Calculated properties

At the DFT (r2SCAN) level, Ti₅TaRh₄ (space group P4/mmm) shows a distance between the nearest titanium and rhodium atoms of 2.66 Å and a distance between the nearest titanium and tantalum atoms of 2.80 Å. At the DFT (r2SCAN) level, Mn₅Co₈Ga₃ (space group R3̄m) shows a distance between the nearest manganese and cobalt atoms of 2.44 Å and a distance between the nearest cobalt and gallium atoms of 2.46 Å. At the DFT (r2SCAN) level, PbPaF₆ (space group Fm3̄m) shows a distance between the nearest protactinium and fluorine atoms of 2.20 Å and a distance between the nearest lead and fluorine atoms of 2.46 Å. According to DFT (r2SCAN), Na₆Ca₃U₂O₁₂ (space group C2) has a distance between the nearest uranium and oxygen atoms of 2.03 Å, a distance between the nearest calcium and oxygen atoms of 2.26 Å and a distance between the nearest sodium and oxygen atoms of 2.28 Å. At the DFT (r2SCAN) level, Th3Si2 (space group P4/mbm) shows a first-neighbor distance r(Si–Si) of 2.50 Å and a distance between the nearest thorium and silicon atoms of 3.10 Å. According to r2SCAN+rVV10, RbAuBr₄ (space group P2₁/c) has a distance between the nearest gold and bromine atoms of 2.44 Å and a distance between the nearest rubidium and bromine atoms of 3.49 Å. At the r2SCAN+rVV10 level, Rb5V2S6 (space group C2/c) shows a distance between the nearest vanadium and sulfur atoms of 2.19 Å and a distance between the nearest rubidium and sulfur atoms of 3.20 Å. According to DFT (r2SCAN), Y3Pd2Si3 (space group Cmcm) has a first-neighbor distance r(Si–Si) of 2.46 Å, a distance between the nearest palladium and silicon atoms of 2.48 Å and a distance between the nearest yttrium and silicon atoms of 3.00 Å. At the DFT (r2SCAN) level, Ce₃Ru₄Ge₁₃ (space group P4₂mc) shows a distance between the nearest ruthenium and germanium atoms of 2.48 Å, a first-neighbor distance r(Ge–Ge) of 2.59 Å and a distance between the nearest cerium and germanium atoms of 3.09 Å. At the DFT (r2SCAN) level, Sr3Al2SbO9 (space group P-3m1) shows a distance between the nearest aluminum and oxygen atoms of 1.90 Å, a distance between the nearest antimony and oxygen atoms of 1.96 Å and a distance between the nearest strontium and oxygen atoms of 2.69 Å. At the DFT (r2SCAN) level, Hf4MoZn3 (space group P4/mmm) shows a distance between the nearest hafnium and molybdenum atoms of 2.83 Å and a distance between the nearest hafnium and zinc atoms of 2.85 Å. At the r2SCAN+rVV10 level, Rb₂PuZrSe₄ (space group P2/m) shows a distance between the nearest zirconium and selenium atoms of 2.76 Å, a distance between the nearest plutonium and selenium atoms of 2.92 Å and a distance between the nearest rubidium and selenium atoms of 3.32 Å.